r²SCAN with independent particles and HSE06's gap, at 1064 nm gives trigonal GaInTeO₆ (P312, No. 149) (gap: HSE06, wavelength: 1064, thickness: 500) an index of refraction at λ = 1064 nm (if hν is below the direct bandgap) of 1.99 and a Δn at 1064 nm (for hν < direct E_g) of 0.049.